Calculated properties

V8Al4C3N in P-3m1, No. 164 / r2SCAN / volume: 11.7 Å³ per atom
LiSr2PuO6 in P21/c / r2SCAN+U / volume: 13.5 Å³ per atom
MgRuGe in I4mm, No. 107 / r2SCAN / volume: 15.2 Å³ per atom
Ba2Sr2Cu3CoO12 in Pm / r2SCAN / volume: 11.8 Å³ per atom